Calculations on AgIn₄Pd₃Sr₂ in P-4m2 with r2SCAN meta-GGA yield a Pd–In nearest-neighbor distance of 2.63 Å, an Ag–In nearest-neighbor distance of 2.73 Å and a Sr–Pd nearest-neighbor distance of 3.46 Å.